| crystal | space group | method | G [GPa] | Young's modulus E [GPa] |
|---|---|---|---|---|
| MgPtIn | F4̄3m, no. 216 | DFT (r2SCAN) | 24 | 67 |
| BiInSe₂ | P4/mmm, no. 123 | r2SCAN+rVV10 | 20 | 53 |